Calculated properties

formula & space group & case & method & remark & result \\
\hline
reaction Ni(PF$_{3}$)$_{4}$(g) + 2 SiH$_{4}$(g) → NiSi$_{2}$(s) + 4 PF$_{3}$(g) + 4 H$_{2}$(g), per Ni(PF$_{3}$)$_{4}$ consumed & - & - & rev-vdW-DF2 & this method missed its lab check, putting depositions too far uphill & ΔE$_{el}$ for the reaction 0.47 eV; thermodynamic driving force as ΔG of reaction at 200 °C, each gas at 1 bar -3.07 eV; thermodynamic driving force as ΔG of reaction at 300 °C, each gas at 1 bar -3.73 eV; thermodynamic driving force as ΔG of reaction at 400 °C, each gas at 1 bar -4.39 eV \\
clean Si(100)-p(2×2) surface with asymmetric dimers & - & N atom (in N2, which has no bond to the surface; bonded to N; one of 2 alike) of reacted N2O (split into N2 (with no bond to the surface) and O (on Si)), coverage 0.85 per nm² & r²SCAN ΔSCF on r²SCAN+rVV10 geometries & other products may be lower; less sure, as electrons probably drifted into a level that the hole pulls down; a charge-transfer final state, so the main line may lie higher & N 1s core-electron binding energy (CEBE) from the adsorbate-free substrate's vacuum level on a scale anchored to one measured line 405.99 eV \\
gas-phase reaction Hf(CH3)2Cp2 + HOSiH2OSiH2OH → Hf(OSiH2OSiH2OH)(CH3)2Cp + CpH & - & second reactant: a molecular model of a pair of neighbouring silanols; surface modeled: silica & ωB97X-D3(BJ) & - & d(Hf-C) for the reacting bond of reactant 1 2.50 Å; Mayer bond order (MBO) of the reactive Hf–C bond in the first reactant 1.67; Hirshfeld partial charge on the Hf atom of the first reactant 0.53 e; d(H–O) of the reacting bond in the second reactant 0.97 Å; Mayer bond order (MBO) of the reactive H–O bond in the second reactant 0.93 \\
aqueous reaction H2O + H12N4O2Si4 (SMILES O[Si]1(O)N[SiH2]N[SiH2]N[SiH2]N1) → Si(OH)3(NHSiH2NHSiH2NHSiH2NH2) & - & undissociated molecules at 1 mol/L in pure water, no explicit solvent & r²SCAN-D4/SMD//B3LYP-D4 & checked against only a few measurements & G(products) − G(reactants) at 25 °C -24.1 kJ/mol \\
titanium disilicide (TiSi$_{2}$) & Cmcm, No. 63 & randomly distributed Ti_Si substitutional defects, 6.1 per 100 lattice sites, or 9% of the Si sites & DFT (PBEsol) & - & typical Ti–Ti nearest-neighbor distance 2.72 Å; typical distance d(Ti–Si) to the closest Si atom 2.55 Å; typical Si–Si nearest-neighbor distance 2.47 Å \\
neutral aqueous hydrolysis of GeF$_{3}$–SiH$_{3}$ (a cluster mimicking SiGe) at the Ge–Si bond & - & 3 further explicit waters, in pure water, associative path & LC-ωPBE-D3(BJ)/SMD//B3LYP-D4 & this method missed its lab check; the change with temperature is unreliable; ωB97M-V's barriers for Ge and SiGe are far above those from measured etch rates & log₁₀(k$_{TST}$/s⁻¹) per bond (pure H₂O, 80 °C) -16.2; log₁₀(k$_{TST}$/s⁻¹) per bond (pure H₂O, 160 °C) -12.3 \\
pristine TiN(100) & - & reaction Ru(chd)(CO)3 → Ru(chd)(CO)2* + CO* (Ru(chd)(CO)3 = tricarbonyl(1,3-cyclohexadiene)ruthenium) at a full inhibitor layer of pyridine (bound by pyridine → C5H4N* + ½ H2; 4.5 per nm²), less one molecule per cell,, 1.78 nm² cell, gas at 10 Pa & transition-state theory on optB88-vdW//r²SCAN+rVV10 & not checked against measurements; with estimated vibrations & Arrhenius activation energy of the reaction from the adsorbed state at 250 °C 1.49 eV; log10 of the rate constant from the adsorbed state in s⁻¹ at 250 °C -3.0; log10(k$_{rev}$/s⁻¹) at 250 °C 3.9; log10 of the forward turnover frequency in s⁻¹ at 250 °C, neglecting the reverse reaction -11.5 \\
gas-phase dissociative ionization e⁻ + AlMe3(SMe2) → AlMe3⁺ + Me2S + 2 e⁻ & - & - & ωB97M-V//ωB97X-D3(BJ) & not checked against measurements & 0 K thermochemical threshold energy 9.60 eV \\
2×1-reconstructed Si(001), otherwise H-terminated & - & reaction SnH4(g) → SnH3* + H* (dissociative adsorption; SnH3 goes to the Ge atom and H to the Si atom) at the two atoms of one dimer (bare Si and bare Ge), 2.36 nm² cell & transition-state theory on RPBE//r²SCAN+rVV10 & r2SCAN+rVV10 missed its lab check on barriers & base-10 logarithm of the per-site rate (s⁻¹, per free site) of barrier crossing from the gas at 1 Torr and 600 °C 2.2; base-10 logarithm of the per-site rate (s⁻¹, per free site) of barrier crossing from the gas at 1 Torr and 800 °C 2.3; base-10 logarithm of the per-site rate (s⁻¹, per free site) of barrier crossing from the gas at 1 Torr and 1000 °C 2.3 \\
amorphous In-Ga-O with In:Ga = 1:1 & - & Ga atom (bonded to 4 O; 2.77 Å from the defect) at interstitial H (charge -1; as a hydroxyl; nearest metals In at 2.6 Å, In at 2.7 Å, Ga at 2.8 Å, In at 2.8 Å and In at 3.0 Å) & DFT (r2SCAN) & such values missed their lab check; a learned potential made the glass; the structure isn't a minimum in HSE06; metals trap two of the electrons, and in HSE06 such forms are almost never as stable as charge +1; includes a lasting rearrangement of the glass & gallium-71 quadrupolar coupling C_Q 12.6 MHz; EFG asymmetry parameter η 0.66 \\
amorphous InGaZnO$_{4}$ with a low mass density of 5.53 g cm⁻³ & - & H atom (neighbours In at 1.84 Å (which has 5 O), In at 2.30 Å (5 O); nearest O at 2.63 and 2.67 Å) at interstitial H (charge -1; as H on metal; nearest metals In at 1.8 Å, In at 2.3 Å, Ga at 3.2 Å, Zn at 3.5 Å and Ga at 3.5 Å) & DFT (r2SCAN) & such values missed their lab check, which had only other elements; a learned potential made the glass; usually not the lowest form at this charge & ²H QCC (C_Q) 0.039 MHz; EFG asymmetry parameter η 0.37 \\
gaseous NbF5(OH2) & - & name: aquapentafluoroniobium & ωB97M-V//ωB97X-D3(BJ) & - & cation relaxation energy (E$_{rearranged}$ − E$_{neutral}$ geometry) -2.20 eV; negative-ion energy change on relaxing from the neutral's geometry -0.94 eV \\
bare Rh(111) & - & surface Rh atom (bonded to 9 Rh, and to Si of the adsorbate; level with the adsorbate-free surface's top heavy atom) beside intact adsorbed SiH(NMe2)3, coverage 1.01 per nm² & r²SCAN on r²SCAN+rVV10 geometries & partly dissociated, with a bond stretched by over 18%; at best metastable, as a reacted form is lower & Bader atomic charge q(Rh) in the electronic ground state -0.46 e; final-state partial charge on Rh from Bader analysis, including the charge of the core hole -0.51 e \\
4H-silicon carbide & P6$_{3}$mc, No. 186 & (V$_{\mathrm{Si}}$ + As$_{\mathrm{Si}}$) complex, 4H polytype, charge -1, spin 1, on the quasi-cubic site of Si and the quasi-cubic site of Si, about C1 symmetry, nucleus: Si with 4 C at 1.84 to 1.90 Å, 1.84 Å from the atom with the most spin & r²SCAN on HSE06 geometries & - & spin-up minus spin-down electron count in the atom's Voronoi cell 0.013 electrons \\
heavily doped β-Ga$_{2}$O$_{3}$ (C2/m) in which Ta occupies 2.5% of the Ga positions (N_Ta = 9.5×10²⁰ cm⁻³) & - & periodic array of neutral dopants, site beside 6 O, at the undoped r2SCAN lattice, no spin-orbit coupling & LAK on r²SCAN geometries & not checked against measurements & atom-projected weight of Ta at the conduction band edge E$_{C}$ 19 %; difference in conduction band edge energy between spin channels (minority minus majority) 0.106 eV \\
methylated amorphous SiO$_{2}$ with 2.8 Si-CH$_{3}$/nm² and 1.4 OH/nm² (model of SiOCH) & - & reaction C-H* + RuO4 → C-(RuO4·H)* at a full inhibitor layer of (dimethylamino)dimethyl(octyl)silane (bound by SiMe2(nOct)(NMe2) + H* → SiC10H23* + C2H7N; 0.7 per nm²), 1.45 nm² cell & HSE06-D3(BJ)//r²SCAN+rVV10 & not checked against measurements; an unconfirmed saddle; one patch of a glass that a learned potential made; the slab may have a lower form & transition-state energy referenced to the reactants at infinite separation 0.70 eV; E$_{a}$ from the adsorbed state 1.16 eV; TS energy on the inhibited surface relative to that on the uninhibited surface, each at its best site 0.10 eV \\
Al3Nb & I4/mmm & randomly placed interstitial O atoms, D022 structure, 6.2 per 100 lattice sites & DFT (PBEsol) & - & N(E$_{F}$) 0.11 states/(eV atom) \\
isolated manganese atom on a free-standing hexagonal BN monolayer with a divacancy & - & where it lands, in a periodic sheet of 70 atoms & HSE06+rVV10 on r²SCAN+rVV10 geometries & - & E$_{HOMO}$ vs. vacuum level on the side with the atom -5.54 eV; energy of the lowest unoccupied state referenced to the atom-side vacuum level -2.88 eV \\
reaction Mo(N(CH3)2)2(NH3)* → Mo(N(CH3)2)2* + NH3* on Mo/N-terminated β-Mo2N(001) & - & - & harmonic transition-state theory on RPBE//rev-vdW-DF2 & the program warned about an electronic state & log₁₀(k_−1/s⁻¹), reverse step, per site with θ = 1 for each reacting adsorbate, T = 300 °C 7.1 \\
the gas-phase reaction P(NEt2)3 → PH(NEt2)2 + EtN=CHMe & - & - & PBE0-D3(BJ) & - & absolute wavenumber of the transition state's imaginary normal mode 825 cm^-1; d(C-H) of the breaking bond in the transition state 2.024 Å; d(P-N) of the breaking bond in the transition state 1.625 Å; transition-state P-H bond length (bond being formed) 1.445 Å \\
Cl elimination from adsorbed cyclo[CH(SiCl$_{2}$)CHCHCHCH] to adsorbed cyclo[CH(SiCl)CHCHCHCH] plus adsorbed Cl on the Si-terminated Mo$_{3}$Si(110) surface & - & - & harmonic transition-state theory on optB88-vdW//rev-vdW-DF2 & the same calculation in rev-vdW-DF2 missed its lab check on barriers & log10 k$_{f}$(200 °C) in s⁻¹ 7.2; log10 k$_{f}$(300 °C) in s⁻¹ 8.2; log10 k$_{f}$(400 °C) in s⁻¹ 8.8; log₁₀(k_−1/s⁻¹), reverse step, per site with θ = 1 for each reacting adsorbate, T = 300 °C 11.2 \\
V_O filled by one H in amorphous Ga-Zn-O, Ga:Zn = 2:1 & - & - & hybrid DFT (HSE06) & a learned potential made the glass; not checked against measurements & standard deviation among sites of the energy per H to fill the vacancy from gaseous H$_{2}$, empty vacancy at q = 0, filled vacancy at q = +1, Fermi level at the conduction band edge 0.36 eV; standard deviation among sites of the energy per H to fill the vacancy from gaseous H$_{2}$, empty vacancy at q = +2, filled vacancy at q = +1, Fermi level at the conduction band edge 0.50 eV \\
Ruddlesden-Popper phase Ca$_{2}$HfO$_{4}$ & - & stress-free, space group Pbca, the ideal Ruddlesden-Popper cell's axes a ≤ b, single domain at 0 K and fixed strain & r²SCAN+rVV10 with PBEsol's Born charges and ε∞ & - & smallest principal static dielectric constant ε$_{s}$,min 13.6; intermediate principal component of the diagonalized static dielectric tensor 18.6; static dielectric constant ε$_{s}$ (largest principal component) 19.9 \\
amorphous In-Ga-Zn oxide (In:Ga:Zn = 1:1:4) & - & Zn atom (neighbours O at 1.95, 1.97, 2.10, 2.11 and 2.48 Å; nearest metal Zn at 2.85 Å; 4.31 Å from the defect) at interstitial H (charge 0; as H on metal; nearest metals Zn at 1.7 Å, In at 2.0 Å, Zn at 2.7 Å, In at 2.8 Å and Zn at 3.2 Å) & DFT (r2SCAN) & a learned potential made the glass; the structure isn't a minimum in HSE06; the isotropic part lacks core polarization; this form is never the stable one in HSE06 & isotropic ⁶⁷Zn hyperfine coupling constant -14.9 MHz; principal ⁶⁷Zn hyperfine coupling constant of smallest magnitude -12.1 MHz; principal ⁶⁷Zn HFCC (middle in magnitude) -13.5 MHz; principal ⁶⁷Zn HFCC (largest in magnitude) -19.0 MHz \\
polar orthorhombic (space group No. 29) HfO$_{2}$ with Sn on 6.25% of cation sites and uncompensated V_O on 1.56% of the O sublattice & - & stress-free, one quasi-random Hf30Sn2O63 cell, single domain, axis 1 the long one and 3 along the polarization as counted from fluorite & DFT (LDA) & not checked against measurements & piezoelectric tensor component e$_{33}$ -1.43 C/m²; piezoelectric tensor component e$_{31}$ -1.47 C/m²; piezoelectric tensor component e$_{32}$ -1.50 C/m²; piezoelectric tensor component e$_{15}$ -0.20 C/m²; piezoelectric tensor component e$_{24}$ 0.67 C/m² \\
bare Ru(0001) surface & - & reaction Ru(dmbd)(CO)3 → Ru(dmbd)(CO)3* (between the inhibitors; Ru(dmbd)(CO)3 = tricarbonyl(2,3-dimethylbutadiene)ruthenium) at a full inhibitor layer of pyridine (bound by pyridine → pyridine*; 2.5 per nm²), 1.57 nm² cell, gas at 10 Pa & transition-state theory on rev-vdW-DF2//r²SCAN+rVV10 & not checked against measurements; from a constrained structure, not a true saddle; the inhibitors move aside, over an unknown barrier; the top may be a constrained point on the way into the layer; with estimated vibrations & log10 of the rate constant from the adsorbed state in s⁻¹ at 250 °C -5.7 \\
reaction Ta(CH3)3Cl2(g) + 6 SiH3Cl(g) → TaSi2(s) + 3 SiH2Cl2(g) + SiCl2(g) + 9/2 H2(g) + 3 CH4(g) & - & - & optB88-vdW//rev-vdW-DF2 & this method missed its lab check, putting depositions too far uphill & ΔE$_{el}$ for the reaction -2.46 eV; thermodynamic driving force as ΔG of reaction at 200 °C, each gas at 1 bar -4.55 eV; thermodynamic driving force as ΔG of reaction at 300 °C, each gas at 1 bar -4.99 eV; thermodynamic driving force as ΔG of reaction at 400 °C, each gas at 1 bar -5.42 eV \\
gas-phase dissociative ionization e⁻ + GeH3(NMe2) → GeH3 + NMe2⁺ + 2 e⁻ & - & - & PBE0-D3(BJ)//ωB97X-D3(BJ) & not checked against measurements; a ground state's spin is unsure; the ion is taken intact, though it has a lower isomer & 0 K thermochemical threshold energy 11.56 eV \\
hydroxylated monoclinic ZrO$_{2}$($\bar{1}$11) with 4.5 bridging OH nm⁻² & - & H2 adsorbed on a full inhibitor layer of 3-hexyne (bound by hexyne + H* → C6H11*; 3.0 per nm²), 1.33 nm² cell & r²SCAN+rVV10 & - & shortest adsorbate–surface H–Zr distance (H of the adsorbate, Zr of the surface) 2.52 Å; total Bader charge of the adsorbed molecule 0.00 e \\
w-GaN:Sc with Sc at 25% of cation sites & - & (0001) film at -1% biaxial strain, one quasi-random Ga36Sc12N48 cell, single domain & r²SCAN+rVV10 & this method missed its lab check & piezoelectric strain coefficient d$_{33}$,f of a clamped thin film, normal to the film plane 4.25 pm/V \\
the aqueous reaction HF + GeH2F(SiH3) → GeHF2(SiH3) + H2 & - & undissociated molecules at 1 mol/L in pure water, no explicit solvent & ωB97M-V/SMD//B3LYP-D4 & checked against only a few measurements; the continuum hydrates HF too weakly & G(products) − G(reactants) at 25 °C -44.3 kJ/mol; reaction energy (electronic, no ZPE or thermal corrections) -38.8 kJ/mol \\
the gas-phase reaction W(NtBu)2Br2 → W(NtBu)2Br + Br & - & - & a collision-limit estimate on PBE0-D3(BJ) & not checked against measurements & log10 of the upper-bound first-order rate constant (s⁻¹) in the high-pressure limit at 200 °C -24.0; log10 of the upper-bound first-order rate constant (s⁻¹) in the high-pressure limit at 300 °C -16.6; log10 of the upper-bound first-order rate constant (s⁻¹) in the high-pressure limit at 400 °C -11.5 \\